## Mo(NH)(PF3)3* → MoN(PF3)3* + H* on the Mo/N-terminated β-Mo2N(001) surface
rev-vdW-DF2 results
remark: this method missed its lab check
activation energy from the adsorbed reactant: 1.22 eV

## reaction Ru(C2H5)Cp(CO)2* → Ru(CH3CH)Cp(CO)2* + H* on Ru(0001) precovered with 10.1 H per nm², 1.59 nm² surface supercell
optB88-vdW//rev-vdW-DF2 results
remark: the same calculation in rev-vdW-DF2 missed its lab check on clean surfaces' barriers; the search may have missed a lower arrangement of the layer; further bonds break past the saddle
activation energy from the adsorbed reactant: 0.49 eV
E_TS relative to the gas-phase reactant: -1.89 eV
E_TS(covered) − E_TS(clean), both relative to the gas phase: 0.41 eV

## the reaction Rh(hfac)(CO)2* → Rh(hfac)(CO)* + CO* on Rh(111), hfac: hexafluoroacetylacetonate
r2SCAN+rVV10//rev-vdW-DF2 results
remark: the same calculation in rev-vdW-DF2 missed its lab check; the slab's lower magnetic state isn't used
activation energy from the adsorbed reactant: 0.44 eV
E_TS relative to the gas-phase reactant: -3.82 eV

## H-transfer step from adsorbed CH3C(O)CC(CH3)O to the Mo(110) surface, CH3C(O)CC(CH3)O* → CH3C(O)CC(CH2)O* + H*
RPBE//rev-vdW-DF2 results
activation energy from the adsorbed reactant: 0.84 eV

## splitting of adsorbed Ta(NH2)Cl5 into adsorbed Ta(NH)Cl5 and one hydrogen adatom on the nitrogen-terminated (10-11) plane of epsilon-phase TaN
rev-vdW-DF2 results
remark: this method missed its lab check
activation energy from the adsorbed reactant: 0.49 eV

## N-transfer step from adsorbed NHN to the Cu(111) surface, NHN* → NH* + N*
optB88-vdW//rev-vdW-DF2 results
remark: the same calculation in rev-vdW-DF2 missed its lab check
activation energy from the adsorbed reactant: 1.24 eV

## CH2NCH(ads) → CH2N(ads) + CH(ads) on Al-terminated theta-CuAl2(001)
RPBE//rev-vdW-DF2 results
activation energy from the adsorbed reactant: 1.50 eV

## the reaction cyclo[CH(SiCl3)CHCHCHCH]* → cyclo[CH(SiCl2)CHCHCHCH]* + Cl* on Si-terminated CoSi2(111)
rev-vdW-DF2 results
remark: this method missed its lab check
activation energy from the adsorbed reactant: 1.21 eV
E_TS relative to the gas-phase reactant: 0.44 eV

## elementary step CH3N(CH3)CH2CN(CH3)CH3* → CH3N(CH3)CCH2* + N(CH3)2* on NiAl(110) with mixed Al/Ni termination
rev-vdW-DF2 results
remark: this method missed its lab check
activation energy from the adsorbed reactant: 0.67 eV

## hydrogen loss from adsorbed CH2OH (CH2OH* → CHOH* + H*) on the Ni/Si-terminated NiSi(010) slab with bulk axes b < a < c
RPBE//rev-vdW-DF2 results
activation energy from the adsorbed reactant: 1.16 eV

## the reaction AlClF2* → AlF2* + Cl* on Al-terminated Al3Ta(110)
RPBE//rev-vdW-DF2 results
activation energy from the adsorbed reactant: 0.65 eV
E_TS relative to the gas-phase reactant: -1.10 eV

## O-transfer step from adsorbed HCOO to the Ir(111) surface, HCOO* → HCO* + O*
optB88-vdW//rev-vdW-DF2 results
remark: the same calculation in rev-vdW-DF2 missed its lab check
activation energy from the adsorbed reactant: 1.47 eV

## CH3O(ads) → HCHO(ads) + H(ads) on Al-terminated γ-TiAl(110)
rev-vdW-DF2 results
remark: this method missed its lab check
activation energy from the adsorbed reactant: 1.39 eV

## the reaction CH2C(C)CH2* → CH2C(C)CH* + H* on Si-terminated tetragonal MoSi2(112)
r2SCAN+rVV10//rev-vdW-DF2 results
remark: the same calculation in rev-vdW-DF2 missed its lab check; the surface itself rearranges
activation energy from the adsorbed reactant: 1.20 eV

## the reaction Al(C2H5)3* → Al(C2H5)2* + C2H5* on Al-terminated RuAl(100) precovered with 1.9 tmm per nm², 1.07 nm² cell, tmm: trimethylenemethane
optB88-vdW//rev-vdW-DF2 results
remark: the same calculation in rev-vdW-DF2 missed its lab check on clean surfaces' barriers; the barrier may be too high, as the path starts above the reactants' lowest state
activation energy from the adsorbed reactant: 1.07 eV
E_TS relative to the gas-phase reactant: -0.64 eV
E_TS(covered) − E_TS(clean), both relative to the gas phase: 0.31 eV

## reaction C6H6* → CHCHCHCHCHCH* on Ni(111)
optB88-vdW//rev-vdW-DF2 results
remark: the same calculation in rev-vdW-DF2 missed its lab check
activation energy from the adsorbed reactant: 1.22 eV
E_TS relative to the gas-phase reactant: -0.41 eV

## the reaction Ti(HN(CH3)2)N* → TiN* + HN(CH3)2* on N/Ti-terminated TiN(100)
rev-vdW-DF2 results
remark: this method missed its lab check
activation energy from the adsorbed reactant: 0.75 eV

## reaction Ni(acac)* → Ni* + acac* on Si-terminated NiSi2(111), acac: acetylacetonate
optB88-vdW//rev-vdW-DF2 results
remark: the same calculation in rev-vdW-DF2 missed its lab check; the barrier may be far too high, as the path may not begin at the reactant's lowest pose; an earlier saddle may be higher
activation energy from the adsorbed reactant: 0.72 eV

## F loss from SiCl2F* to give SiCl2* and F* on Si-terminated C49-TiSi2(021) (a axis shortest, b axis longest)
rev-vdW-DF2 results
remark: this method missed its lab check
activation energy from the adsorbed reactant: 0.74 eV

## MoOI3_ads → MoI3_ads + O_ads on silicon-terminated Mo3Si(110)
r2SCAN+rVV10//rev-vdW-DF2 results
remark: the same calculation in rev-vdW-DF2 missed its lab check
activation energy from the adsorbed reactant: 0.82 eV

## dissociation of SiCl2N(C(CH3)(NCH(CH3)2))(CH(CH3)2)* into iPr-amd* and SiCl2* on Ni-terminated δ-Ni2Si(100) (b < a < c setting), iPr-amd: N,N'-diisopropylacetamidinate
rev-vdW-DF2 results
remark: this method missed its lab check
activation energy from the adsorbed reactant: 0.46 eV

## the reaction W((CH3)3CN)2(CH3NCH2)(N(CH3)2)* → W((CH3)3CN)2(N(CH3)2)* + CH3NCH2* on W(110)
r2SCAN+rVV10//rev-vdW-DF2 results
remark: the same calculation in rev-vdW-DF2 missed its lab check; the barrier may be too low, as DFT didn't follow the whole path; an earlier saddle may be higher
activation energy from the adsorbed reactant: 0.41 eV

## loss of one H atom from adsorbed CH3N(CH3)CH2CHN(CH)CH3 to the Al/Co-terminated CoAl(110) surface, leaving CH3N(CH3)CH2CHN(C)CH3* and H*
optB88-vdW//rev-vdW-DF2 results
remark: the same calculation in rev-vdW-DF2 missed its lab check
activation energy from the adsorbed reactant: 0.55 eV

## SiCl2CH3* → CH3* + SiCl2* on the Si-terminated TiSi(210) surface (b < c < a)
RPBE//rev-vdW-DF2 results
activation energy from the adsorbed reactant: 1.34 eV